## Hf<sub>3</sub>Ti<sub>7</sub>O<sub>20</sub> [P2/c], gap: HSE06, wavelength: 589, thickness: 500
r²SCAN with independent particles and HSE06's gap, at 589 nm results
index of refraction at λ = 589 nm (if hν is below the direct bandgap): 2.36
double refraction at 589 nm (if that is longer than the direct-gap wavelength): 0.151

## Y<sub>2</sub>BeSi<sub>3</sub> [P6/mmm], spin-orbit: if heavy
r²SCAN results
electrical resistivity due to phonon scattering at 300 K in the direction of highest conductivity (r²SCAN plus any spin-orbit coupling correction): 20.12 μΩ cm
r2SCAN electrical resistivity anisotropy ratio (max/min, including any SOC correction): 1.84
ρ<sub>ph</sub>(77 K) from Ziman's formula (r2SCAN, with any SOC correction): 2.45 μΩ cm
d ln ρ<sub>e</sub>-ph/dT at T = 300 K (r2SCAN, SOC-corrected where applicable): 0.413 % per K
r2SCAN Drude scattering time τ of electrons at 300 K, including any SOC correction: 17.0 fs
plasma energy ħω_p calculated with r2SCAN, including any SOC shift: 3.48 eV

## CaAg2Si2 [P4/nmm]
r²SCAN results
volume: 19.3 Å^3/atom

## Zr<sub>4</sub>O<sub>7</sub>(O<sub>2</sub>) [P1]
DD-r²SCANH with spin-orbit coupling results
DD-r2SCANH minimum direct gap minus fundamental gap: 0.05 eV

## caesium orthovanadate [Pnma]
r²SCAN results
net magnetic moment μ: 0.00 μB per atom

## K2Cu3Se3 [C2/m]
r²SCAN+rVV10 results
difference in %R between polarizations (λ = 633 nm): 9 points

## PbGe3O8 [Cmmm]
r²SCAN results
volume: 10.4 Å^3/atom

## alpha-mercury(I) molybdate, (24-1) face
r²SCAN results
surface energy γ: 0.27 J m-2